Q: What does DFT (PBEsol) give for a neutral sulfur-on-selenium antisite defect (site 2 of 2) in Pb<sub>7</sub>S<sub>3</sub>Se<sub>4</sub> [C2/m] (42-atom cell, from the pure elements)?
A: The defect formation enthalpy ΔH<sub>f</sub> is -0.02 eV.

Task: estimate the r2SCAN+D4 result for a neutral In vacancy (site 3 of 8) in In8P4As3Sb [Cm] (32-atom cell, from the pure elements) (remark: doubtful).
Answer: defect formation enthalpy ΔH<sub>f</sub> 4.29 eV

Task: estimate the DFT (PBEsol) result for a neutral Ce vacancy in CeRuSiH [P4/nmm] (32-atom cell, from the pure elements).
Answer: defect formation enthalpy ΔH<sub>f</sub> 4.43 eV

Q: What does PET-MAD-S 1.6 (machine-learned potential) give for a neutral zinc vacancy defect (site 1 of 2) in AlZn<sub>2</sub>Ba [R3m] (32-atom cell, from the pure elements)?
A: The defect formation enthalpy ΔH<sub>f</sub> is 1.09 eV.

Task: estimate the hybrid DFT (HSE06) result for a neutral zirconium-on-hafnium antisite defect (site 2 of 3) in Hf<sub>3</sub>ZrC<sub>2</sub>Sn<sub>2</sub> [P3m1] (32-atom cell, from the pure elements) (remark: doubtful: it includes the strain energy of another functional's geometry).
Answer: defect formation enthalpy ΔH<sub>f</sub> -0.15 eV

Q: What does r2SCAN+rVV10+SOC give for the neutral boron interstitial in VTa<sub>3</sub>Hf<sub>2</sub>C<sub>6</sub> [C2/m] (36-atom cell, from the pure elements) (remark: doubtful: it includes the strain energy of another functional's geometry)?
A: The defect formation enthalpy ΔH<sub>f</sub> is 2.43 eV.

Task: estimate the DFT (PBEsol) result for a neutral copper-on-palladium antisite defect (site 1 of 2) in Cu<sub>5</sub>Pd<sub>4</sub>Rh [P4/mmm] (40-atom cell, from the pure elements).
Answer: defect formation enthalpy ΔH<sub>f</sub> 0.06 eV

Task: estimate the hybrid DFT (HSE06) result for a neutral cobalt-on-aluminum antisite defect in Al<sub>3</sub>CuCoRhHf<sub>3</sub> [P-6] (27-atom cell, from the pure elements) (remark: doubtful: it includes the strain energy of another functional's geometry).
Answer: defect formation enthalpy ΔH<sub>f</sub> -0.28 eV